VAu (P4/nmm)
functional: DFT-r2SCAN
average volume per atom: 15.5 Å3/atom